Formula & Symmetry & Method & Mean atomic volume [Å3/atom] \\
\hline
monoclinic HfSSe & C2/m, No. 12 & PBE+D3(BJ) & 23 \\
orthorhombic Ag-Cu-Sn compound Ag₂CuSn & Pmn2₁, No. 31 & MACE-MPA-0 (machine-learned potential) & 18 \\
rhombohedral Si₅CGe₄ & R3m, No. 160 & PBEsol & 19 \\
orthorhombic Cs₂SnBr₂I₄ & Imm2, No. 44 & MACE-MPA-0 (machine-learned potential) & 46 \\
Ni2GeSi & Pmn21 & optB88-vdW & 13 \\
Ti3NiSi4 & Pm & PBEsol & 14 \\
monoclinic yttrium aluminum tin germanide Y₂AlSnGe₂ & C2/m, No. 12 & PBE & 22 \\
monoclinic lithium scandium niobium nitride Li₄ScNbN₄ & P2/m, No. 10 & PET-OMat-S (machine-learned potential) & 10 \\